First-principles data

CrRaN$_{2}$ in Cmce; r2SCAN; states at the Fermi level 0.17 per eV per atom
Ta$_{4}$Ti$_{2}$Ba$_{7}$O$_{21}$ in R$\bar{3}$m; HSE06; computed least direct gap 4.28 eV; computed band gap with spin-orbit coupling 4.21 eV; computed least direct gap with spin-orbit coupling 4.21 eV